First-principles data

MgHg3STe3 [Amm2] / PET-OMat-S (machine-learned potential) / energy of formation: -0.31 eV/atom
Hf3FeCo2 [P-3m1] / r2SCAN (remark: doubtful: it includes the strain energy of another functional's geometry) / energy of formation: -0.36 eV/atom
ZnTiGa2 [P4/mmm] / r2SCAN / energy of formation: -0.42 eV/atom
Mo4NbN4 [I4/m] / PET-OMat-S (machine-learned potential) / energy of formation: -0.45 eV/atom
PbSiAs2 [I-42d] / LDA / energy of formation: 0.04 eV/atom
KHf3O2 [Immm] / r2SCAN / energy of formation: -1.28 eV/atom
HfTe2 [P63/mmc] / LDA / energy of formation: -0.67 eV/atom
Mn2Rh3Bi [P-3m1] / TM / energy of formation: -0.18 eV/atom